{"formula": "Ta4Ti3", "sg": "P6/mmm", "case": "fixed Ta4V3 cell", "xc": "DFT (LDA)", "density of states N(E) averaged over approximately EF ± 0.2 eV [states/eV per atom]": 1.087}
{"formula": "AuCu3", "sg": "Pmmm", "xc": "SCAN+rVV10", "density of states N(E) averaged over approximately EF ± 0.2 eV [states/eV per atom]": 0.277, "average Fermi velocity [10⁵ m/s]": 9.713}
{"formula": "V3Cu2", "sg": "I4/mmm", "case": "at 4 gigapascals", "xc": "DFT-HSE06", "density of states N(E) averaged over approximately EF ± 0.2 eV [states/eV per atom]": 0.507}
{"formula": "La5Al", "sg": "Cmmm", "xc": "DFT-HSE06", "density of states N(E) averaged over approximately EF ± 0.2 eV [states/eV per atom]": 1.011}